DFT results

| Crystal | Space group | Case | Theory | Remark | Result |
|---|---|---|---|---|---|
| H-terminated Si(100)-(2×1) (one H per dimer atom) | - | band of the skeletal bend at N bonded to two C and Mo (mixed with the skeletal bend at Mo bonded to three N and Si; Mo-N stretch of N bonded to two C and Mo; one mode per cell) at the reacting site after the step Si-H* + Mo(NtBu)2(NMe2)2 → Si-Mo(NtBu)2(NMe2)* + HNMe2, supercell cross-section 1.2 nm² | rev-vdW-DF2 | the product may have lower forms; less sure, as it couples to atoms that were held | harmonic wavenumber 321 cm-1 |
| SiFN(CH₃)₂* → SiN(CH₃)₂* + F* on the Si-terminated Mo₅Si₃(110) surface | - | - | optB88-vdW//rev-vdW-DF2 | the same calculation in rev-vdW-DF2 missed its lab check | activation barrier from the adsorbed reactant 0.72 eV |
| S-for-N substitution at one site in the top plane of the N-terminated epsilon-TaN(101̄1) surface | - | - | RPBE on rescaled rev-vdW-DF2 geometries | the same calculation in rev-vdW-DF2 missed its lab check on pure metals | substitution energy (S taken from gaseous H2S minus H2, N returned to gaseous NH3 minus 3/2 H2) -0.98 eV; segregation energy (from the like site 4.8 Å deep, negative if this site is favored) -3.68 eV |
| heavily O-doped 4H-SiC (P6_3mc) with 2.78% substitution on the Si sublattice (1.3×10²¹ cm⁻³) | - | neutral dopants in a periodic supercell, hexagonal site with 4 C neighbours, lattice fixed at the undoped host's r2SCAN values, site symmetry m, without spin-orbit coupling | TASK on r2SCAN geometries | not checked against measurements; another form is close in energy, and other methods may prefer it | computed mean energy of the second-lowest minority-spin impurity band in the gap (above the valence band edge) 2.60 eV; computed bottom of the second-lowest minority-spin impurity band in the gap (above the valence band edge) 2.32 eV; computed top of the second-lowest minority-spin impurity band in the gap (above the valence band edge) 2.98 eV; filling of the second-lowest minority-spin impurity band in the gap 0.0 %; share on O of the second-lowest minority-spin impurity band in the gap 11 %; share on O's neighbors of the second-lowest minority-spin impurity band in the gap 51 % |
| amorphous In-Ga-Zn oxide (In:Ga:Zn = 1:3:2) | - | In atom (with a share of the trapped electrons; neighbours O at 2.28, 2.30, 2.31 and 2.40 Å; nearest metal Ga at 2.81 Å; 3.18 Å from the defect) at interstitial H (charge -1; as a hydroxyl; nearest metals Zn at 2.7 Å, Ga at 2.7 Å, Ga at 2.9 Å, In at 2.9 Å and Ga at 3.2 Å) | r2SCAN | such values missed their lab check, which had only other elements; a learned potential made the glass; metals trap two of the electrons, and in HSE06 such forms are almost never as stable as charge +1 | quadrupole coupling C_Q of ¹¹⁵In -161 MHz; field-gradient asymmetry η 0.21 |
| tetragonal IrO₂ | P4₂/mnm | helium hopping between interstitial positions, highest saddle point along the three-dimensional migration path, He adjacent to 4 O and 3 Ir | r2SCAN | - | vibrational energy ħω of He in the fixed host (lower of two modes across the path) 132 meV; vibrational energy ħω of He in the fixed host (higher of two modes across the path) 141 meV |
| (101) face of alpha-cristobalite SiO₂ carrying 4.9 hydroxyls per square nanometre as single silanols | - | O atom (in C2H3Cl2HfO2; bonded to C and Hf; one of 2 alike) of the adsorbed product of the step O-HfCl3* + AcOH → O-HfCl2(OAc)* + HCl (earlier: HfCl4 binds at O-H and loses Cl as HCl), surface coverage 0.61 nm⁻² | PBEsol ΔSCF on r2SCAN+rVV10 geometries | its lab check passed, but had no case like this; the product may have lower forms | core-level O 1s binding energy (from the vacuum level of the adsorbate-free surface, calibrated to one measured line) 538.20 eV; core-level O 1s binding-energy shift (relative to the substrate's own line) 0.26 eV |
| slab model of the orthorhombic Pca21 Hf₀.₅Zr₀.₅O₂ (001) surface (free-standing, 6 cation layers) | - | polar axis c, Hf and Zr in alternate planes, at +1.5% biaxial strain, bare, faces named by its polarization as cut | r2SCAN+rVV10 | not checked against measurements; the film left that phase as it relaxed, and what it became depends on the search | spacing between cation layers 1 and 2 (counted from the polarization's positive face) 2.624 Å; spacing between cation layers 3 and 4 (counted from the polarization's positive face) 2.600 Å; spacing between cation layers 5 and 6 (counted from the polarization's positive face) 2.624 Å |